The (10-1) surface of Ca2LuNbO6 (P21/c) was studied in r²SCAN, where its ionization potential equals 5.78 eV.
Within r²SCAN, epsilon-FeSi is found to have an average energy of a set of vacancies of 1.40 eV.
Within r²SCAN, Sc6AsS4 (Cmcm) is found to have a degree of elongation of the equilibrium particle shape of 1.16, a flatness of the equilibrium crystal habit of 1.05, an area fraction of the dominant facet family in the Wulff shape of 50 %, an average surface energy γ_avg of the Wulff particle of 0.88 J/m², a formation energy of a 5-nanometer particle of -1.694 eV/atom and a sphericity Ψ of the equilibrium particle shape of 0.88.
DyCr4Al8 (I4/mmm) was studied in DFT-LDA, where its density ρ equals 5.14 g cm⁻³, its decomposition energy (negative if stable) equals 30 meV per atom and its electronic DOS g(EF) equals 0.93 per eV per atom.
Within r²SCAN, sulvanite-type Cu3TaTe4 is found to have a volume per atom of 26.5 Å³/atom.
Within r²SCAN+rVV10, neutral V_Ag in AgMgGaSe3 (C222_1) is found to have a vacancy-induced change in total magnetic moment of 0.00 μB.
Within r²SCAN, Ti4BN2 (C2/m) is found to have a density ρ of 4.76 g cm⁻³, a decomposition energy (negative if stable) of 104 meV per atom, an E_coh of 6.29 eV/atom and an electronic DOS g(EF) of 0.42 per eV per atom.
Interstitial Cl in Lu2O2(O2) (C2/m) was studied in the study of a defect (r²SCAN, against HSE06's band edges), where its defect formation energy (DFE) with EF at the center of the band gap, under defect-favoring growth conditions equals 4.04 eV and its interstitial E_f at EF = Eg/2 (elemental chemical potential) equals 2.84 eV.
Bi2SeS2 (R-3m) was studied in r²SCAN+D4, where its density ρ equals 6.80 g cm⁻³ and its decomposition energy (negative if stable) equals 42 meV per atom.
Within r²SCAN, Mo7Sb8Se14 (P3) is found to have a formation enthalpy of -0.50 eV/atom.
Sc6SiS5 (C2/m) was studied in r²SCAN, where its K0 equals 98 GPa.
Within RPBE, the (31-1) surface of Ba2Ti3O8 (C2/m) is found to have a hydrogen adsorption energy calculated with the RPBE functional of 0.55 eV.
Within HSE06+D3, CrTe16Se7O56 (Cm) is found to have a density ρ of 4.91 g cm⁻³ and a decomposition energy (negative if stable) of 48 meV per atom.
Cd7Be8SnO16 (I-4) was studied in G0W0 with the Bethe-Salpeter equation (from r²SCAN), where its calculated optical bandgap at the G0W0/BSE level equals 1.16 eV and its calculated Eb of the optical-gap exciton equals 0.40 eV.
ErZnAsO (P4/nmm) was studied in r²SCAN, where its formation enthalpy equals -2.06 eV/atom.
Within the study of a defect (r²SCAN, against HSE06's band edges), interstitial Br in BiTaO4 (P-1) is found to have a defect formation energy (DFE) with EF at the center of the band gap, under defect-favoring growth conditions of 4.09 eV and an interstitial E_f at EF = Eg/2 (elemental chemical potential) of 3.01 eV.
Within r²SCAN, GdCrTeO6 (P-31c) is found to have a volume per atom of 12.6 Å³/atom.
Within r²SCAN, BaMn2O3 (Immm) is found to have a formation enthalpy of -2.24 eV/atom.
Ba3BP3O12 (Ibca) was studied in r²SCAN, where its net magnetization equals 0.00 μB per atom.
Within HSE, Ag2CdSiO4 (I-4) is found to have a calculated minimum vertical gap between the valence and conduction bands of 2.22 eV.
Within HSE, Cu3BSe4 (I-42m) is found to have a calculated bandgap energy of 0.00 eV.
Within r²SCAN, Ba6Ni5O15 (R32) is found to have a calculated bandgap energy of 0.74 eV.
hexagonal Laves phase ZrOs2 was studied in r²SCAN, where its r²SCAN adsorption energy of O equals -2.739 eV.
a (100)-oriented Zr3Ge2 surface (P4/mbm) was studied in r²SCAN, where its vacuum work function equals 3.62 eV.